Simulation summary

crystal  symmetry  theory  result
orthorhombic Ni<sub>3</sub>(PO<sub>4</sub>)<sub>2</sub>  Cmce  r²SCAN+U with the gap of HSE06, with independent particles  193 nm k value of the film 0.37; film RI at 193 nm 1.92
V(PO4)F  C2/c  r²SCAN+U with the gap of HSE06, with independent particles  193 nm k value of the film 0.67; film RI at 193 nm 1.70
triclinic CuV<sub>2</sub>O<sub>6</sub>  P-1  r²SCAN+U with the gap of HSE06, with independent particles  193 nm k value of the film 1.17; film RI at 193 nm 2.31
Sb8Te3  R-3m  r²SCAN+D4, with independent particles  193 nm k value of the film 1.55; film RI at 193 nm 0.98
tetragonal YPd<sub>2</sub>O<sub>4</sub>  I4<sub>1</sub>/a  r²SCAN, with independent particles  193 nm k value of the film 0.99; film RI at 193 nm 1.87; thickness for OD 3 at 193 nm 108 nm
triclinic CdBiSb  P1  r²SCAN, with independent particles  193 nm k value of the film 1.78; film RI at 193 nm 0.81
In2BiP  I-42d  r²SCAN+rVV10, with independent particles  193 nm k value of the film 2.17; film RI at 193 nm 0.99
NiAs-type CuSn  P63/mmc  r²SCAN, with independent particles  193 nm k value of the film 2.02; film RI at 193 nm 0.79
tetragonal Sc<sub>2</sub>GeS  I4<sub>1</sub>/amd  r²SCAN, with independent particles  193 nm k value of the film 1.61; film RI at 193 nm 1.81
Y2FeSi2  C2/m  r²SCAN, with independent particles  193 nm k value of the film 2.14; film RI at 193 nm 1.79; thickness for OD 3 at 193 nm 50 nm
orthorhombic Gd<sub>2</sub>Co<sub>5</sub>B<sub>4</sub>  Fmmm  r²SCAN, with independent particles  193 nm k value of the film 1.86; film RI at 193 nm 1.97; thickness for OD 3 at 193 nm 57 nm
rhombohedral Sb<sub>2</sub>Se<sub>3</sub>  -  r²SCAN+D4 with the gap of HSE06, with independent particles  193 nm k value of the film 1.55; film RI at 193 nm 0.91
cubic ordered In<sub>0.75</sub>Al<sub>0.25</sub>Bi  P-43m  r²SCAN+rVV10, with independent particles  193 nm k value of the film 1.92; film RI at 193 nm 0.73
triclinic Sr<sub>4</sub>Hf<sub>3</sub>TiO<sub>12</sub>  P-1  r²SCAN with the gap of HSE06, with independent particles  193 nm k value of the film 0.23; film RI at 193 nm 2.15
hexagonal CaNi<sub>2</sub>Al  P6<sub>3</sub>/mmc  r²SCAN, with independent particles  193 nm k value of the film 1.12; film RI at 193 nm 1.36
PtAg4  R-3m  r²SCAN, with independent particles  193 nm k value of the film 1.37; film RI at 193 nm 1.22